At the PET-OMat-S (machine-learned potential) level, Fe8Al (I4/mmm) shows an energy of formation of -0.09 eV per atom.
At the vdW-DF3-opt1 level, ZrIr2Li (P4/mmm) shows an energy of formation of -0.58 eV per atom.